Calculations on CdHg2SSe2 (No. 36) with HISS yield an electron effective mass of 0.08 m₀. With HSE06, we obtain for a substitutional gallium impurity at the iron site (GaFe) in lithium iron bromide (Li2FeBr4) (No. 65) (1 in 4) a calculated electronic gap between occupied and empty levels of 0.876 eV, a total magnetization of the cell of 13 μ_B and a maximum atom-resolved spin moment of 3.704 μ_B. With r2SCAN, we obtain for Fe2Ge8As3P5 (No. 1) a volume of 18.1 A^3/atom. Calculations on a neutral Li interstitial in CaB2H8 (P42/m) (44-atom cell, from the pure elements) with PET-OMat-S (machine-learned potential) yield a formation energy E_f of -0.49 eV. Calculations on neutral copper on the tin site (CuSn) (site 1 of 3) in intermetallic Ca2AgCu3Sn4 (No. 115) (30-atom cell) with HSE06 yield a D(E) averaged from about 0.4 eV below to about 0.4 eV above EF of 0.346 states/eV per atom. Calculations on a substitutional antimony impurity at the sulfur site (Sb_S) (site 1 of 4) in niobium molybdenum vanadium sulfide (Nb2MoVS8) (No. 187) (3.12% Sb) with r2SCAN+D3(BJ) yield a D(E) averaged from about 0.4 eV below to about 0.4 eV above EF of 0.332 states/eV per atom, a spin polarisation of the electronic states near the Fermi level of -20.85 %, a total magnetization of the cell of 7.068 μ_B and a maximum atom-resolved spin moment of 1.002 μ_B. With HSEsol, we obtain for AuCu2Sn3 (R-3) a calculated band-gap energy of 0.00 eV. Calculations on a (100) film of Au2InSn (about 8 Å thick ({11-20} on the underlying hexagonal axes)) with HSE06 yield a calculated band-gap energy of 0.00 eV. Calculations on intermetallic MgY4Ga3 (No. 123) with r2SCAN yield a unit-cell edge length a of 5.101 Å and a lattice parameter c of 7.236 Å. Calculations on a substitutional copper impurity at the magnesium site (CuMg) in MgLa2GeO6 (No. 148) (1 in 4) with DSH (remark: doubtful) yield a calculated largest spacing between adjacent energy levels near the Fermi level of 6.883 eV. Calculations on an intermetallic BaRhPt2Ga4(10-10) slab (No. 166) (3.7 Å film) with HSE06 (remark: doubtful: it includes the strain energy of another functional's geometry) yield a surface energy γ of 1.12 J/m². With PBEsol, we obtain for intermetallic MgTaOs2 (No. 123) a compression modulus of 210 GPa.